crystal; symmetry; theory; result
Ca4Ta3NbN8; #194; DFT (r2SCAN); "density ρ 7.86 g cm⁻³; energy relative to competing phases 82 meV atom⁻¹; cohesive energy 6.17 eV per atom; total DOS at the Fermi energy 0.29 per eV per atom"
V2CoNi4; #12; DFT (r2SCAN); "density ρ 8.49 g cm⁻³; energy relative to competing phases 23 meV atom⁻¹; cohesive energy 4.85 eV per atom; total DOS at the Fermi energy 0.51 per eV per atom"
V3SiB6O12NI; I-4c2; r2SCAN+U; "density ρ 4.01 g cm⁻³; energy relative to competing phases 43 meV atom⁻¹"
CaTaB4; #191; DFT (r2SCAN); "density ρ 7.06 g cm⁻³; energy relative to competing phases -9 meV atom⁻¹; cohesive energy 6.40 eV per atom; total DOS at the Fermi energy 0.30 per eV per atom"